{"formula": "Ga2Al4As3Sb3", "sg": "Pm", "case": "neutral As vacancy (site 2 of 3), 24-atom cell", "xc": "r2SCAN+D3(BJ)-ATM", "remark": "doubtful", "total magnetization of the cell [μ_B]": 0.333, "largest on-site spin moment [μ_B]": 0.044}
{"formula": "MoNb2", "sg": "I4/mmm", "case": "(001) face, film thickness 14.6 Å", "xc": "DFT-r2SCAN", "density of states N(E) averaged over approximately EF ± 0.2 eV [states/eV per atom]": 0.915}
{"formula": "MgRh2Bi4", "sg": "R-3m", "case": "(10-11) surface, 7.7 Å film", "xc": "MACE-MPA-0 (machine-learned potential)", "surface energy [J/m2]": 0.50}
{"formula": "Au2Ca4Ge", "sg": "R-3m", "xc": "PET-OMat-S (machine-learned potential)", "formation energy from the elements [eV per atom]": -0.68}
{"formula": "RbIO2F2", "sg": "Pca21", "case": "neutral fluorine vacancy defect (3-fold site), 24-atom simulation cell", "xc": "DFT-PBEsol", "total magnetization of the cell [μ_B]": 1, "largest on-site spin moment [μ_B]": 0.151}
{"formula": "In2AuPd8", "sg": "C2/m", "case": "(001) face, film thickness 18.1 Å", "xc": "r2SCAN-L", "density of states N(E) averaged over approximately EF ± 0.2 eV [states/eV per atom]": 0.564}
{"formula": "Bi4Si3O12", "sg": "I-43d", "case": "silver substitutional on silicon, 1/6 substitution", "xc": "DFT-r2SCAN", "doped-site bond distance d_avg, averaged over the 4 nearest neighbours [Å]": 1.994, "relative change in volume per atom [%]": 0.155}
{"formula": "AsTe2", "sg": "P-3m1", "xc": "DFT-HSE06", "computed E_gap [eV]": 0.00}
{"formula": "YLa2Sb2", "sg": "P4/mbm", "case": "tin substitutional on antimony, 1/16 substitution", "xc": "SG4", "remark": "doubtful: it includes the strain energy of another functional's geometry", "substitution energy E_sub [eV]": 0.58}
{"formula": "InTa3", "sg": "Pm-3n", "case": "neutral indium antisite on the tantalum site, 32-atom simulation cell", "xc": "DFT-r2SCAN", "average outward movement of the atoms coordinating the defect site [Å]": 0.061, "max. displacement of host atoms [Å]": 0.108}
{"formula": "Mg3CaBa2", "sg": "P4/mmm", "case": "zirconium substitutional on calcium, 11.1% Zr substitution", "xc": "DFT-PBEsol", "density of states N(E) averaged over approximately EF ± 0.4 eV [states/eV per atom]": 0.946}
{"formula": "SmSeO3Cl", "sg": "Pnma", "case": "yttrium substitutional on samarium, 1/4 substitution", "xc": "HLE17", "total magnetization of the cell [μ_B]": 15, "largest on-site spin moment [μ_B]": 5.096}
{"formula": "Ni7Mo", "sg": "P-6m2", "case": "neutral molybdenum antisite on the nickel site (site 3 of 3), molybdenum-rich, 24 atoms/cell", "xc": "DFT (LDA)", "remark": "doubtful: it includes the strain energy of another functional's geometry", "formation energy [eV]": -0.03}
{"formula": "Sn4Cu6Ag5Ni", "sg": "Pm", "xc": "HSEsol", "density of states N(E) averaged over approximately EF ± 0.4 eV [states/eV per atom]": 0.242}
{"formula": "InLu3S6", "sg": "R-3", "xc": "DFT-r2SCAN", "ρ [g/cm3]": 5.777, "mean nearest-neighbour (NN) spacing [Å]": 2.619, "unit-cell edge length a [Å]": 11.14, "unit-cell parameter c [Å]": 13.35, "average distance from S to its 4 nearest neighbors [Å]": 2.678}
{"formula": "PtIr2Ti3", "sg": "P4/mmm", "case": "(110) face, film thickness 8.1 Å", "xc": "SOGGA", "workfunction [eV]": 4.23}